With r2SCAN+rVV10, we obtain for the band of the antisymmetric C-H stretch of CH3 bonded to Si (6 modes per cell) at the reacting site before the step O-SiMe3* + SiCl4 → O-SiCl3* + SiMe3Cl (earlier: SiMe3(NMe2) binds at O-H and loses NMe2 as HNMe2) on SiO₂(101) (α-cristobalite, 4.9 single silanols/nm²) (A_cell = 1.6 nm²) (remark: not checked against measurements) an IR band intensity per simulation cell (electric field along the surface normal) of 17 km/mol.